## the gas-phase reaction AlH2(EtCp) → AlH + cyclo[C(CH2CH3)CHCH2CHCH]
PBE0-D3(BJ) results
remark: a bond opens before this saddle, over an unknown barrier
magnitude of the transition state's imaginary frequency: 419 cm-1
Al-C distance in the transition state (breaking bond): 2.589 Å
Al-H distance in the transition state (breaking bond): 1.857 Å
C-H distance in the transition state (forming bond): 1.297 Å

## the gas-phase reaction TeCl2 + NH3 → TeCl(NH2) + HCl
PBE0-D3(BJ) results
magnitude of the transition state's imaginary frequency: 242 cm-1
N-H distance in the transition state (breaking bond): 1.481 Å
Te-Cl distance in the transition state (breaking bond): 3.140 Å
Cl-H distance in the transition state (forming bond): 1.419 Å
Te-N distance in the transition state (forming bond): 2.048 Å

## gas-phase reaction TiCp2Me2 + NH3 → TiCpMe2(NH2) + CpH
PBE0-D3(BJ) results
magnitude of the transition state's imaginary frequency: 1060 cm-1
N-H distance in the transition state (breaking bond): 1.428 Å
Ti-C distance in the transition state (breaking bond): 3.910 Å
C-H distance in the transition state (forming bond): 1.320 Å
Ti-N distance in the transition state (forming bond): 2.010 Å

## gas-phase reaction Ca(OiPr)2 → Ca(OH)(OiPr) + propene
PBE0-D3(BJ) results
magnitude of the transition state's imaginary frequency: 681 cm-1
C-H distance in the transition state (breaking bond): 1.701 Å
O-C distance in the transition state (breaking bond): 1.574 Å
O-H distance in the transition state (forming bond): 1.062 Å

## gas-phase reaction SiH3(NMe2) + H2O → SiH2(NMe2)(OH) + H2
PBE0-D3(BJ) results
magnitude of the transition state's imaginary frequency: 1180 cm-1
O-H distance in the transition state (breaking bond): 1.134 Å
Si-H distance in the transition state (breaking bond): 1.755 Å
H-H distance in the transition state (forming bond): 1.124 Å
Si-O distance in the transition state (forming bond): 1.884 Å

## gas-phase reaction Hf(iPr)(OMe)3 → HfH(OMe)3 + propene
PBE0-D3(BJ) results
magnitude of the transition state's imaginary frequency: 404 cm-1
C-H distance in the transition state (breaking bond): 1.717 Å
Hf-C distance in the transition state (breaking bond): 2.496 Å
Hf-H distance in the transition state (forming bond): 1.905 Å

## the gas-phase reaction Sb(iBu)3 → SbH(iBu)2 + Me2C=CH2
PBE0-D3(BJ) results
magnitude of the transition state's imaginary frequency: 1047 cm-1
C-H distance in the transition state (breaking bond): 1.394 Å
Sb-C distance in the transition state (breaking bond): 2.842 Å
Sb-H distance in the transition state (forming bond): 1.945 Å

## gas-phase reaction RuHI2 → RuI + HI
PBE0-D3(BJ) results
magnitude of the transition state's imaginary frequency: 684 cm-1
Ru-H distance in the transition state (breaking bond): 2.677 Å
Ru-I distance in the transition state (breaking bond): 2.679 Å
I-H distance in the transition state (forming bond): 1.646 Å

## the gas-phase reaction Ga(OiPr) → Ga(OH) + propene
PBE0-D3(BJ) results
magnitude of the transition state's imaginary frequency: 1940 cm-1
C-H distance in the transition state (breaking bond): 1.351 Å
O-C distance in the transition state (breaking bond): 1.948 Å
O-H distance in the transition state (forming bond): 1.300 Å

## gas-phase reaction Ti(OiPr)4 → Ti(OH)(OiPr)3 + propene
PBE0-D3(BJ) results
magnitude of the transition state's imaginary frequency: 1425 cm-1
C-H distance in the transition state (breaking bond): 1.249 Å
O-C distance in the transition state (breaking bond): 2.181 Å
O-H distance in the transition state (forming bond): 1.455 Å

## gas-phase reaction MoOCl3 + H2 → Mo(O)HCl2 + HCl
PBE0-D3(BJ) results
magnitude of the transition state's imaginary frequency: 352 cm-1
H-H distance in the transition state (breaking bond): 1.455 Å
Mo-Cl distance in the transition state (breaking bond): 2.624 Å
Cl-H distance in the transition state (forming bond): 1.351 Å
Mo-H distance in the transition state (forming bond): 1.744 Å

## gas-phase reaction Zr(NEtMe)(OMe)3 → ZrH(OMe)3 + MeN=CHMe
PBE0-D3(BJ) results
magnitude of the transition state's imaginary frequency: 178 cm-1
C-H distance in the transition state (breaking bond): 2.023 Å
Zr-N distance in the transition state (breaking bond): 2.434 Å
Zr-H distance in the transition state (forming bond): 1.944 Å

## gas-phase reaction Hf(NEtMe)4 → HfH(NEtMe)3 + MeN=CHMe
PBE0-D3(BJ) results
magnitude of the transition state's imaginary frequency: 163 cm-1
C-H distance in the transition state (breaking bond): 2.157 Å
Hf-N distance in the transition state (breaking bond): 2.410 Å
Hf-H distance in the transition state (forming bond): 1.927 Å

## gas-phase reaction AlEt2Cl + HF → AlEtFCl + C2H6
PBE0-D3(BJ) results
magnitude of the transition state's imaginary frequency: 469 cm-1
F-H distance in the transition state (breaking bond): 1.036 Å
Al-C distance in the transition state (breaking bond): 2.052 Å
C-H distance in the transition state (forming bond): 1.639 Å
Al-F distance in the transition state (forming bond): 1.961 Å

## gas-phase reaction GeH3(OMe) → GeH4 + HCHO
PBE0-D3(BJ) results
remark: a structure keeps a stray imaginary mode
magnitude of the transition state's imaginary frequency: 804 cm-1
C-H distance in the transition state (breaking bond): 1.329 Å
Ge-O distance in the transition state (breaking bond): 2.202 Å
Ge-H distance in the transition state (forming bond): 1.722 Å

## gas-phase reaction In(OiPr)3 + NH3 → In(NH2)(OiPr)2 + iPrOH
PBE0-D3(BJ) results
magnitude of the transition state's imaginary frequency: 1083 cm-1
N-H distance in the transition state (breaking bond): 1.336 Å
In-O distance in the transition state (breaking bond): 2.192 Å
O-H distance in the transition state (forming bond): 1.187 Å
In-N distance in the transition state (forming bond): 2.158 Å